Computed values

Q: What does r2SCAN give for Au$_2$PtIrBa$_8$ (P2/m)?
A: The mean Bader charge (Ba) is 0.93 e, the mean Bader charge (Ir) is -2.16 e, the mean Bader charge (Pt) is -1.91 e and the mean Bader charge (Au) is -1.67 e.

Q: What does r2SCAN give for W$_3$Ta$_5$ (Cmmm)?
A: The mean Bader charge (Ta) is 0.47 e and the mean Bader charge (W) is -0.79 e.

Q: What does r2SCAN give for AlFe (P4/mmm)?
A: The mean Bader charge (Fe) is -1.39 e and the mean Bader charge (Al) is 1.39 e.

Q: What does r²SCAN+rVV10 give for Pb$_2$Ca$_6$NCl (Fm-3m)?
A: The mean Bader charge (Ca) is 1.34 e, the mean Bader charge (Pb) is -2.49 e, the mean Bader charge (N) is -2.05 e and the mean Bader charge (Cl) is -1.00 e.

Q: What does r2SCAN give for ZnCa$_3$Ge$_5$O$_{14}$ (P321)?
A: The mean Bader charge (Ca) is 1.66 e, the mean Bader charge (Zn) is 1.39 e, the mean Bader charge (Ge) is 2.45 e and the mean Bader charge (O) is -1.33 e.

Q: What does r²SCAN+rVV10 give for C$_{15}$H$_{16}$N$_2$O$_6$ (P2$_1$)?
A: The mean Bader charge (C) is 0.45 e, the mean Bader charge (H) is 0.11 e, the mean Bader charge (O) is -1.09 e and the mean Bader charge (N) is -0.99 e.

Q: What does r2SCAN give for RhY$_2$La (Cmcm)?
A: The mean Bader charge (La) is 0.61 e, the mean Bader charge (Y) is 0.96 e and the mean Bader charge (Rh) is -2.54 e.

Q: What does r2SCAN give for Pd$_{10}$LaBa (Pmmm)?
A: The mean Bader charge (Ba) is 1.31 e, the mean Bader charge (La) is 1.72 e and the mean Bader charge (Pd) is -0.30 e.

Task: estimate the r2SCAN result for Er2Al3Ge4 (Cmce).
Answer: mean Bader charge (Er) 1.57 e, mean Bader charge (Al) 1.52 e and mean Bader charge (Ge) -1.92 e

Task: estimate the r²SCAN+rVV10 result for PuCaTe$_2$ (P-3m1).
Answer: mean Bader charge (Ca) 1.47 e, mean Bader charge (Pu) 1.34 e and mean Bader charge (Te) -1.40 e

Task: estimate the r²SCAN+U result for LaTiSiO5 (C2/c).
Answer: mean Bader charge (La) 2.23 e, mean Bader charge (Ti) 2.08 e, mean Bader charge (Si) 3.30 e and mean Bader charge (O) -1.52 e

Q: What does r2SCAN give for GaCrCo$_2$ Heusler alloy?
A: The mean Bader charge (Co) is -0.46 e, the mean Bader charge (Cr) is 0.74 e and the mean Bader charge (Ga) is 0.18 e.

Q: What does r2SCAN give for PdNi$_3$La$_4$ (Pmm2)?
A: The mean Bader charge (La) is 1.20 e, the mean Bader charge (Ni) is -1.14 e and the mean Bader charge (Pd) is -1.37 e.

Task: estimate the r²SCAN+U result for Ta$_2$MnO$_6$ (Pbcn).
Answer: mean Bader charge (Mn) 1.60 e, mean Bader charge (Ta) 3.05 e and mean Bader charge (O) -1.28 e

Task: estimate the r2SCAN result for Cu$_3$Ni$_4$Mn (P2/c).
Answer: mean Bader charge (Mn) 0.69 e, mean Bader charge (Ni) -0.12 e and mean Bader charge (Cu) -0.07 e

Q: What does r2SCAN give for Cu$_7$Sc$_2$ (R-3m)?
A: The mean Bader charge (Sc) is 1.58 e and the mean Bader charge (Cu) is -0.45 e.

Task: estimate the r2SCAN result for CoZrLa (P4/nmm).
Answer: mean Bader charge (La) 0.86 e, mean Bader charge (Zr) 1.07 e and mean Bader charge (Co) -1.93 e

Task: estimate the r²SCAN+rVV10 result for C10H18CaCl2F2N2O4 (P21).
Answer: mean Bader charge (Ca) 1.66 e, mean Bader charge (C) 0.50 e, mean Bader charge (O) -1.28 e, mean Bader charge (N) -1.31 e, mean Bader charge (H) 0.22 e and mean Bader charge (Cl) -0.78 e

Q: What does r2SCAN give for AlPd$_2$Hf$_2$ (P4/mbm)?
A: The mean Bader charge (Hf) is 1.68 e, the mean Bader charge (Pd) is -1.82 e and the mean Bader charge (Al) is 0.28 e.

Q: What does r2SCAN give for Sc$_3$NS$_2$ (P-3m1)?
A: The mean Bader charge (Sc) is 1.69 e, the mean Bader charge (N) is -2.00 e and the mean Bader charge (S) is -1.53 e.

Q: What does r2SCAN give for Nb4Co2C (Fd-3m)?
A: The mean Bader charge (Nb) is 0.94 e, the mean Bader charge (Co) is -0.91 e and the mean Bader charge (C) is -1.95 e.

Task: estimate the r²SCAN+U result for CuBiAgO$_4$ (Imma).
Answer: mean Bader charge (Ag) 0.70 e, mean Bader charge (Bi) 2.48 e, mean Bader charge (Cu) 1.19 e and mean Bader charge (O) -1.09 e

Task: estimate the r2SCAN result for Eu2B5O9Cl (Pnn2).
Answer: mean Bader charge (Eu) 1.65 e, mean Bader charge (B) 2.43 e, mean Bader charge (O) -1.63 e and mean Bader charge (Cl) -0.81 e

Q: What does r²SCAN+U give for Co3Ti(PO4)4 (Pm)?
A: The mean Bader charge (Co) is 1.73 e, the mean Bader charge (Ti) is 2.45 e, the mean Bader charge (P) is 3.87 e and the mean Bader charge (O) is -1.45 e.